First-principles data

r²SCAN+SOC run on TiNbPd6 (P4/mmm) finished: orbital moments (spins along c, Ti) = 0.006 μB
r²SCAN run on SrIrPdGe₂ (#129) finished: quadrupole coupling size (Ir) = 68.4 MHz, highest NQR line (Ir) = 34.2 MHz